compound, symmetry, case, theory, remark, result
ScSeS, P-1, "(100) slab, 11.2 Å thin film", r2SCAN+SOC, "doubtful: the k-mesh, or the interpolation on it, may be too coarse", ionization potential 4.8 eV
BiSbSeTe2, R-3m, "2D slab, 3L", r2SCAN+D3(BJ), doubtful, hole mass (harmonic mean over directions) 1.449 m_e
Hf2AlB6, P6/mmm, "(10-10) surface, 4.6 Å film", HSE06, -, calculated band gap 0.0 eV
CdBeMg2S4, R3m, "neutral beryllium-site vacancy (V_{Be}) (site 1 of 2), supercell of 64 atoms", HSE06, -, mean outward shift of the defect site's first shell of neighbours 0.329 Å; largest shift of a host atom 0.446 Å
IrMnLiO6, P312, "(11-20) slab, 7.5 Å thin film", r2SCAN+rVV10, doubtful, largest spin moment on one atom 2.541 μB
AgAuTe, C2/m, "(001) surface, 5.6 Å film", r2SCAN, -, electron affinity 4.6 eV
Mo4Ta, I4/mmm, "neutral oxygen interstitial defect (O_{i}), supercell of 25 atoms", r2SCAN, -, largest shift of a host atom 0.274 Å
Sr2IrNi, R3m, "neutral Sr vacancy (site 2 of 2), 28-atom cell, from the pure elements", PBEsol, -, defect formation energy 3.0 eV